crystal  case  method  remark  result
clean Si(001)-2×1  band of the bend of SiH bonded to Ge and two Si (2 modes per cell) at the reacting site after the step Ge2H6(g) → Ge2H5* + H* (at the two atoms of one dimer (bare Si and bare Ge)), 2.4 nm² cell  GGA-PBEsol  not checked against measurements; the product may have lower forms; rough, from few k-points  infrared intensity (per cell, summed over both in-plane directions) 570 km/mol
NH$_{2}$/NH-terminated β-Si$_{3}$N$_{4}$(10$\bar{1}$0) (4.5 NH$_{2}$ nm⁻², 4.5 NH nm⁻²)  band of the rock of CH3 bonded to N (the 2nd highest in wavenumber of 3 such; 3 modes per cell) at the reacting site after the step N-H* + Hf(NMe2)4 → N-Hf(NMe2)3* + HNMe2, 1.3 nm² surface cell  GGA-PBEsol  not checked against measurements; the product may have lower forms  infrared intensity (per cell, field normal to the surface) 5.9 km/mol
low-cristobalite SiO$_{2}$(101) (single-silanol coverage: 4.9 nm⁻²)  band of the C-H stretch of CH bonded to two C and Ru (5 modes per cell) at the reacting site before the step O-Ru(C5H5)* + H2O → O-Ru(OH)* + CpH (earlier: RuCp2 binds at O-H and loses Cp as CpH), 1.6 nm² surface cell  GGA-PBEsol  not checked against measurements; rough, from few k-points  infrared intensity (per cell, summed over both in-plane directions) 14 km/mol
hydroxylated monoclinic HfO2(-111), with 2.3 terminal OH and 2.3 bridging OH per nm²  band of the bend of OH bonded to Hf and Zr (the higher in wavenumber of 2 such; one mode per cell) at the reacting site after the step O-H* + ZrCl4 → O-ZrCl3* + HCl, 1.3 nm² cell  GGA-PBEsol  not checked against measurements; the product may have lower forms  infrared intensity (per cell, field normal to the surface) 64 km/mol